formula	case	functional	remark	segregation energy from a substitutional site in bulk MoSi2 (negative if bound) [eV]
C11b MoSi2 with Cu substituted on Si sites at the (114)[1-10] symmetric tilt grain boundary	solute swapped for a Si atom 0.2 Å from the plane of the boundary, one per 0.81 nm² of boundary area	r2SCAN	not checked against measurements	-1.32